Calculated properties

Calculations on an ordered monolayer of the phosphonic acid C8H19O3P (R-PO(OH)2 → RPO3H* + ½ H2, R = octyl) on bare TiN(100) (4.48 molecules per nm², 2 per cell) with optB88-vdW on rev-vdW-DF2 geometries (remark: not checked against measurements) yield an energy of reaction per attached molecule starting from the unfunctionalised substrate and the gas (negative if downhill) of -4.13 eV.
Calculations on an ordered monolayer of the silanetriol C10H7F17O3Si (O-H* + R-Si(OH)3 → O-Si(OH)2R* + H2O, R = 1H,1H,2H,2H-perfluorodecyl) on β-Si3N4(0001) substrate with 6.0 OH sites/nm² and 6.0 NH sites/nm² (2 molecules per square nanometre, with 1 in the computational cell) with r2SCAN+rVV10 on rev-vdW-DF2 geometries (remark: not checked against measurements; the silanes aren't cross-linked) yield an energy of reaction per attached molecule starting from the unfunctionalised substrate and the gas (negative if downhill) of -1.40 eV.
Calculations on an ordered monolayer of C6H6O (R-OH → RO* + H*, R = phenyl, H* on a surface anion) on bare α-Al2O3(0001) slab (2.56 molecules per square nanometre, with 1 in the computational cell) with r2SCAN+rVV10 on rev-vdW-DF2 geometries (remark: not checked against measurements) yield an energy of reaction per attached molecule starting from the unfunctionalised substrate and the gas (negative if downhill) of -2.34 eV.
With rev-vdW-DF2, we obtain for an ordered monolayer of the alkyne C12H5F17 (Ge-H* + R-C≡CH → Ge-CH=CHR*, R = 1H,1H,2H,2H-perfluorodecyl) on H-passivated Ge(100)-2×1 surface with H–Ge–Ge–H dimers (3.13 molecules per square nanometre, with 2 in the computational cell) (remark: not checked against measurements) an energy of reaction per attached molecule starting from the unfunctionalised substrate and the gas (negative if downhill) of -2.52 eV and a grafting energy per unit area from the vapour onto the ungrafted surface (negative = favourable) of -7.9 eV/nm².
Calculations on an ordered monolayer of the phosphonic acid C12H27O3P (R-PO(OH)2 → RPO3H* + ½ H2, R = dodecyl) on bare Co(0001) (3.17 molecules per nm², 1 per cell) with r2SCAN+rVV10 on rev-vdW-DF2 geometries (remark: not checked against measurements) yield an energy of reaction per attached molecule starting from the unfunctionalised substrate and the gas (negative if downhill) of -2.71 eV and a WF of the uncoated surface of 5.11 eV.
With BEEF-vdW on rev-vdW-DF2 geometries, we obtain for an ordered monolayer of the phosphonic acid C11H25O3P (R-PO(OH)2 → RPO3H* + H*, R = undecyl, H* on a surface anion) on unmodified HfO2(-111) in the monoclinic phase (2.29 molecules per square nanometre, with 1 in the computational cell) (remark: not checked against measurements; protons moved, so the layer isn't quite the equation's product) an energy of reaction per attached molecule starting from the unfunctionalised substrate and the gas (negative if downhill) of -3.62 eV.
With optB88-vdW on rev-vdW-DF2 geometries, we obtain for an ordered monolayer of the silanetriol C6H7F9O3Si (O-H* + R-Si(OH)3 → O-Si(OH)2R* + H2O, R = 1H,1H,2H,2H-perfluorohexyl) on α-quartz SiO2(0001) with 9.7 geminal silanols per nm² (2.44 molecules per nm², 1 per cell) (remark: not checked against measurements; the silanes aren't cross-linked) an energy of reaction per attached molecule starting from the unfunctionalised substrate and the gas (negative if downhill) of -1.24 eV.
With BEEF-vdW on rev-vdW-DF2 geometries, we obtain for an ordered monolayer of the alcohol C4H10O (R-OH → RO* + ½ H2, R = butyl) on Ru(0001) (clean surface) (5.29 molecules per square nanometre, with 1 in the computational cell) (remark: not checked against measurements) an energy of reaction per attached molecule starting from the unfunctionalised substrate and the gas (negative if downhill) of -0.61 eV and a WF of the uncoated surface of 5.23 eV.
With rev-vdW-DF2, we obtain for an ordered monolayer of the thiol C18H38S (R-SH → RS* + ½ H2, R = octadecyl) on Ag(111) (clean surface) (4.63 molecules per square nanometre, with 1 in the computational cell) (remark: not checked against measurements; without the metal adatoms that real thiolates bind) an energy of reaction per attached molecule starting from the unfunctionalised substrate and the gas (negative if downhill) of -2.16 eV and a grafting energy per unit area from the vapour onto the ungrafted surface (negative = favourable) of -10.0 eV/nm².
With rev-vdW-DF2, we obtain for an ordered monolayer of the phosphonic acid C2H7O3P (R-PO(OH)2 → RPO3H* + H*, R = ethyl, H* on a surface anion) on unmodified ZrO2(-111) in the monoclinic phase (4.51 molecules per square nanometre, with 2 in the computational cell) (remark: not checked against measurements; a proton has passed between the heads, so the equation gives their average form) an energy of reaction per attached molecule starting from the unfunctionalised substrate and the gas (negative if downhill) of -2.74 eV and a grafting energy per unit area from the vapour onto the ungrafted surface (negative = favourable) of -12.4 eV/nm².
With rev-vdW-DF2, we obtain for an ordered monolayer of the alcohol C4H10O (R-OH → RO* + ½ H2, R = butyl) on bare W(110) (3.54 molecules per nm², 1 per cell) (remark: not checked against measurements) an energy of reaction per attached molecule starting from the unfunctionalised substrate and the gas (negative if downhill) of -1.89 eV, a grafting energy per unit area from the vapour onto the ungrafted surface (negative = favourable) of -6.7 eV/nm² and a WF of the uncoated surface of 5.09 eV.
Calculations on an ordered monolayer of the phosphonic acid C18H39O3P (R-PO(OH)2 → RPO3H* + H*, R = octadecyl, H* on a surface anion) on unmodified WO3(001) in the monoclinic phase (3.69 molecules per square nanometre, with 2 in the computational cell) with rev-vdW-DF2 (remark: not checked against measurements; protons moved, so the layer isn't quite the equation's product) yield an energy of reaction per attached molecule starting from the unfunctionalised substrate and the gas (negative if downhill) of -3.34 eV and a grafting energy per unit area from the vapour onto the ungrafted surface (negative = favourable) of -12.3 eV/nm².
Calculations on an ordered monolayer of the phosphonic acid C4H11O3P (R-PO(OH)2 → RPO3H* + ½ H2, R = butyl) on bare Cu(100) (4.51 molecules per nm², 2 per cell) with optB88-vdW on rev-vdW-DF2 geometries (remark: not checked against measurements) yield an energy of reaction per attached molecule starting from the unfunctionalised substrate and the gas (negative if downhill) of -2.25 eV.
Calculations on an ordered monolayer of the phosphonic acid C4H11O3P (R-PO(OH)2 → RPO3H* + H*, R = butyl, H* on a surface anion) on clean (101) facet of anatase-phase TiO2 (3.45 molecules per square nanometre, with 2 in the computational cell) with BEEF-vdW on rev-vdW-DF2 geometries (remark: not checked against measurements) yield an energy of reaction per attached molecule starting from the unfunctionalised substrate and the gas (negative if downhill) of -1.89 eV.
Calculations on an ordered monolayer of the thiol C18H38S (R-SH → RS* + ½ H2, R = octadecyl) on Mo(110) (clean surface) (4.09 molecules per square nanometre, with 2 in the computational cell) with rev-vdW-DF2 (remark: not checked against measurements) yield an energy of reaction per attached molecule starting from the unfunctionalised substrate and the gas (negative if downhill) of -3.95 eV, a grafting energy per unit area from the vapour onto the ungrafted surface (negative = favourable) of -16.1 eV/nm² and a WF of the uncoated surface of 4.83 eV.
Calculations on an ordered monolayer of the phosphonic acid C8H19O3P (R-PO(OH)2 → RPO3* + H2, R = octyl) on Au(111) (clean surface) (4.58 molecules per square nanometre, with 1 in the computational cell) with optB88-vdW on rev-vdW-DF2 geometries (remark: not checked against measurements; without the herringbone reconstruction) yield an energy of reaction per attached molecule starting from the unfunctionalised substrate and the gas (negative if downhill) of 0.32 eV.
Calculations on an ordered monolayer of the phosphonic acid C8H19O3P (R-PO(OH)2 → RPO3H* + ½ H2, R = octyl) on Ta(110) (clean surface) (4.35 molecules per square nanometre, with 1 in the computational cell) with rev-vdW-DF2 (remark: not checked against measurements) yield an energy of reaction per attached molecule starting from the unfunctionalised substrate and the gas (negative if downhill) of -3.64 eV, a grafting energy per unit area from the vapour onto the ungrafted surface (negative = favourable) of -15.8 eV/nm² and a WF of the uncoated surface of 4.98 eV.
Calculations on an ordered monolayer of the carboxylic acid C7H6O2 (R-COOH → RCOO* + H*, R = phenyl, H* on a surface anion) on clean Cu2O(111) (4.84 molecules per square nanometre, with 3 in the computational cell) with rev-vdW-DF2 (remark: not checked against measurements; a non-stoichiometric surface may be more stable; not every molecule is bonded to the surface; protons moved, so the layer isn't quite the equation's product; includes a rearrangement of the surface) yield an energy of reaction per attached molecule starting from the unfunctionalised substrate and the gas (negative if downhill) of -1.55 eV and a grafting energy per unit area from the vapour onto the ungrafted surface (negative = favourable) of -7.5 eV/nm².
Calculations on an ordered monolayer of the carboxylic acid C19H38O2 (R-COOH → RCOO* + ½ H2, R = octadecyl) on bare Ir(111) (3.93 molecules per nm², 1 per cell) with optB88-vdW on rev-vdW-DF2 geometries (remark: not checked against measurements; a thicker slab probably binds a little more strongly) yield an energy of reaction per attached molecule starting from the unfunctionalised substrate and the gas (negative if downhill) of -2.92 eV.
With optB88-vdW on rev-vdW-DF2 geometries, we obtain for an ordered monolayer of the thiol C18H38S (R-SH → RS* + H*, R = octadecyl, H* on a surface anion) on bare wurtzite ZnO(10-10) (2.98 molecules per square nanometre, with 1 in the computational cell) (remark: not checked against measurements) an energy of reaction per attached molecule starting from the unfunctionalised substrate and the gas (negative if downhill) of -4.00 eV.